Computed values

Crystal, Space group, Case, Theory, Average electron effective mass [mₑ]
C4H6, C2/m, under biaxial strain of -0.75% in the (001) plane, HSE06+D3(BJ), 0.66